| Compound | Symmetry | Case | Functional | Remark | Result |
|---|---|---|---|---|---|
| Al2Ga4PSb4As | P1, #1 | - | PET-OMat-S (machine-learned potential) | - | shear modulus (Hill average) 31.67 GPa; Young's modulus (Hill average) 78.61 GPa; highest zone-centre vibration of the computed cell 336.4 cm⁻¹; energy of mixing from Ga4Al2PAs5 and Ga4Al2PSb5 in the R3 structure 2.316 meV/atom; Poisson's ratio (Hill average) 0.241; Vickers hardness (empirical estimate) 4.783 GPa |
| SnIn2MgAs4 | I-42m, #121 | point defect Ag_Mg, 1 in 5 | vdW-DF | - | computed gap between filled and empty levels 0.000 eV |
| VHf2S4Te2 | C2/m, #12 | - | BEEF-vdW | doubtful | density of states within about 0.2 eV of the Fermi level 0.516 states/eV per atom |
| ordered Ga0.6Al0.4Sb (1 0 0) | C2, #5 | 19.4 Å film | HSE | - | ionization potential 5.2 eV |
| Au2Nb | I4/mmm, #139 | - | r²SCAN | - | formation energy -0.2 eV/atom |
| Ti2LaKO6 | P4/mmm, #123 | point defect N_O (site 2 of 3), 4.17% N | r²SCAN | - | net spin moment of the cell 1 μB; largest spin moment on one atom 0.494 μB |
| ZnCuPt2Sc4 (11-20) | R-3m, #166 | 4.6 Å film | HSE | - | density of states within about 0.2 eV of the Fermi level 0.626 states/eV per atom |
| FeCrNa6Si2C2O14 | Pm, #6 | - | HISS | not the ground state | largest spin moment on one atom 4.188 μB; energy of mixing from Na3CrSiCO7 and Na3FeSiCO7 in the P21/m structure 0.520 meV/atom |
| Si4CGe3 | C2, #5 | point defect C_i^{×}, 64-atom cell, from the pure elements | HSE | doubtful: it includes the strain energy of another functional's geometry | formation energy 3.1 eV |
| IrPdZnSn | I-4m2 | (100) surface, 6.2 Å film | r²SCAN | - | work function 4.5 eV |
| LaYCu2O4 | P-3m1 | - | r²SCAN | - | formation energy -2.5 eV/atom |
| Au6Pd5 | C2/m, #12 | point defect Cd_Pd (next to 6 Au and 6 Pd), 1 in 15 | HSE | - | substitution energy -1.2 eV |